Simulation summary

HSEsol gives ordered Mg0.5Zn0.5In2SiN4 (Amm2) (remark: doubtful: it includes the strain energy of another functional's geometry) a MgIn2SiN4–ZnIn2SiN4 mixing energy (I-42m endmembers as reference) of 0.669 meV atom⁻¹.